DFT results

Compound; Symmetry; Case; Theory; Remark; Result; measured
BiSn₂Te₂; I4/mmm; -; r²SCAN; -; calculated Eg 0.00 eV; -
As₂K₂Pt; Cmcm; -; HSE06 with spin-orbit coupling; -; "ΔEg (smallest vertical gap minus band gap, HSE06 with SOC) 0.00 eV; SOC-induced band gap narrowing (HSE06) 0.01 eV"; -
MgNa₂P; P4/nmm; -; r2SCAN+rVV10, from the optical spectrum; -; intraband plasma energy ħω_p 2.73 eV; -
Al₃CaCu₂; P6/mmm; -; r2SCAN, for the best-conducting or the mean polarisation; above a zero of ε1 at 1.02 eV that is too damped to count; energy of the first plasmon for the polarisation of highest conductivity or averaged over polarisations 14.65 eV; -
Li₄Na₅S₁₂Ta₃; I-42m; -; r²SCAN; -; total magnetic moment per atom 0.00 μB per atom; -
CoHfSn; P-62m; -; r²SCAN; -; atomic volume 17.2 Å^3/atom; -
PPaPt; I4₁md; -; r²SCAN; -; "decomposition energy (negative if stable) 29 meV per atom; DOS at the Fermi level 0.48 per eV per atom"; -
AuPt; R-3m; -; r²SCAN; -; electrical resistivity at 300 K 4.1 μΩ cm; Au0.5Pt0.5 (alloy): resistivity = 43.5 μΩ cm (quenched single-phase solid solution, approximate maximum near 50% Au)
GeLi₂O₅Ti; Pmn2₁; -; r2SCAN, of the electrons alone, at long wavelengths; -; "index of refraction (n) 1.870; linear birefringence 0.088"; -
B2 MgAg; Pm-3m; -; PBE; -; "mass density 5.91 g cm⁻³; decomposition energy (negative if stable) -70 meV per atom; cohesive energy 2.26 eV atom⁻¹; DOS at the Fermi level 0.29 per eV per atom"; density = 6.089 g/cm³ (beta', single crystal, 150 K)
Tl2CdSnSe4; I-42m; -; r2SCAN+rVV10; -; atomic volume 27.9 Å^3/atom; -
As₂CaZn₂; P-3m1; -; r²SCAN; -; calculated minimum direct band gap 0.87 eV; -
rubidium hydride; Pm-3m; -; r2SCAN+rVV10; -; "mass density 3.26 g cm⁻³; decomposition energy (negative if stable) 20 meV per atom; cohesive energy 1.84 eV atom⁻¹"; "RbH (Fm-3m): cohesive energy = 1.82 eV per atom; RbH (rock-salt, Fm-3m): density = 2.59 g/cm³"
LiO₂V; I4₁/amd; -; r2SCAN+U; -; "maximum magnetic moment on an individual atom 1.47 μ_B; spontaneous magnetization 0.00 T; lowest energy among non-FM spin configurations, referenced to FM -42 meV per magnetic atom"; -
BrCl₃O₃Ta₂; Cm; -; r2SCAN+D4; -; "mass density 4.89 g cm⁻³; decomposition energy (negative if stable) 8 meV per atom"; -
As₂BaCu₂; I4/mmm; -; r2SCAN+rVV10; -; "plasma energy (minimum over polarisation directions) 3.40 eV; solar absorption efficiency of a flat surface 49 %; plasmonic FOM (−Re ε/Im ε) at 633 nm 0.00; reflectance at 633 nm 36 %; T_vis (daylight, 10 nm thick film) 60 %; difference in %R between polarizations (λ = 633 nm) 49 points"; -
Cu₅LaOP; P4/nmm; -; r2SCAN+rVV10; -; E_f -0.99 eV atom⁻¹; -
Mg3ZnTa2O9; P3c1; gap: G0W0; the Bethe-Salpeter equation (on r2SCAN's bands, from G0W0's gap); -; calculated lowest dipole-allowed excitonic transition energy (using the G_0W_0 gap) 5.57 eV; -
β′-AgZn; Pm-3m; -; PBEsol; -; "minimum eigenvalue of the electron-phonon resistivity tensor ρe-ph at 300 K 5.27 μΩ cm; resistivity anisotropy ρ_max/ρ_min 1.00; resistivity due to phonon scattering at 77 K, calculated with Ziman's formula 1.12 μΩ cm; phonon-limited TCR at 300 K 0.344 % per K; Drude scattering time τ at 300 K 10.2 fs; DFT-PBEsol intraband plasma frequency 9.54 eV"; -
TaW2Tc; F-43m; -; r²SCAN; -; "mass density 16.86 g cm⁻³; decomposition energy (negative if stable) 115 meV per atom; cohesive energy 7.71 eV atom⁻¹; DOS at the Fermi level 0.37 per eV per atom"; -
LaPdSb2; P4/nmm; -; r2SCAN+rVV10; -; "mass density 7.91 g cm⁻³; decomposition energy (negative if stable) 7 meV per atom; cohesive energy 4.53 eV atom⁻¹; DOS at the Fermi level 0.70 per eV per atom"; -
Sn₃SrTl₂; Cmmm; -; r²SCAN; -; "mass density 7.97 g cm⁻³; decomposition energy (negative if stable) 137 meV per atom; cohesive energy 2.79 eV atom⁻¹; DOS at the Fermi level 0.53 per eV per atom"; -
Au₂Si₂Y; I4/mmm; -; PBEsol; -; thermal pressure coefficient at 300 K (PBEsol) 4.97 MPa/K; -
N₅Sc₃Ti₂; I4/mmm; -; r2SCAN, for the best-conducting or the mean polarisation; -; energy of the first plasmon for the polarisation of highest conductivity or averaged over polarisations 1.74 eV; -